Calculated properties

Compound; Space group; Case; Method; Result
face-centered cubic platinum; -; -; DFT-LDA; "average DOS within approximately ±0.2 eV of the Fermi level 1.757 states/eV per atom; mean Fermi speed 4.428 10⁵ m/s"
PtIrCu2; Fm-3m; on the lattice of PtAgCu2; DFT-LDA; "average DOS within approximately ±0.2 eV of the Fermi level 1.785 states/eV per atom; mean Fermi speed 2.301 10⁵ m/s; maximum local spin moment 0.000 Bohr magnetons"
MoWSi3C5; R3m; -; LAK; average DOS within approximately ±0.2 eV of the Fermi level 0.304 states/eV per atom
ScIr2AuB2; Cmmm; -; GGA-PBEsol; "average DOS within approximately ±0.2 eV of the Fermi level 0.399 states/eV per atom; G_VRH 100.3 GPa; E_Hill 261.2 GPa; ν_H 0.302; longitudinal wave speed c_L in a polycrystal 5.141 km/s; transverse elastic wave velocity in the polycrystal 2.737 km/s"